Calculated properties

α-cristobalite SiO2(101), θ(F) = 4.9 nm⁻², etch step (*O)SiF3 + Cl(g) → *O• + SiClF3(g) (Cl• breaking the last Si-O back bond, from the Si side; once the site has reacted with 2 HF), surface area of 1.63 nm² per cell; r²SCAN+rVV10; r(Si-Cl) at the TS, bond formed 2.07 angstrom; silicon-oxygen distance in the transition-state geometry, for the bond that breaks 2.04 angstrom; lower limit of the imaginary vibrational frequency at the transition state 257 cm-1